At the DFT-r2SCAN level, Cd5S4Se (space group R-3m) shows a V/N of 20.8 A^3/atom. According to DFT-r2SCAN, Ti2Pt9Pd (space group P4/mmm) has a cell parameter a of 3.915 Å and a unit-cell parameter c of 11.81 Å. At the DFT-PBEsol level, the (11-20) surface of Ru2Co2NiAl5 (space group R-3m, No. 166) (slab thickness = 6.1 Å) shows an electronic DOS in a window of about ±0.2 eV centered on the Fermi energy of 0.739 states/eV per atom. According to HSE06+D3(BJ), a neutral missing W atom (site 3 of 3) in W3VS7Te (space group P3m1, No. 156) (36-site supercell) has an electronic DOS in a window of about ±0.4 eV centered on the Fermi energy of 0.095 states/eV per atom, a spin polarization around the Fermi energy of -19.77 %, a net spin magnetization integrated over the cell of 3.014 μ_B and a maximum spin magnetic moment on a single atom of 1.035 μ_B. At the BEEF-vdW level, the (010) surface of Ni2AuAgSn4 (space group C2/m) (8.2 Å film) (remark: doubtful: it includes the strain energy of another functional's geometry) shows a surface formation energy of 0.85 J m⁻². According to r2SCAN+rVV10, Nb3Mo (space group P4/mmm, No. 123) has an electronic DOS in a window of about ±0.4 eV centered on the Fermi energy of 1.089 states/eV per atom. According to OFR2, ZrCoHg (space group P-62m, No. 189) (remark: doubtful) has a maximum spin magnetic moment on a single atom of 0.534 μ_B. According to HSE06@PBE, the (100) surface of Ga4AlAs5 (space group Imm2, No. 44) (slab thickness = 8.1 Å) has a conduction band minimum below the vacuum level of 3.73 eV.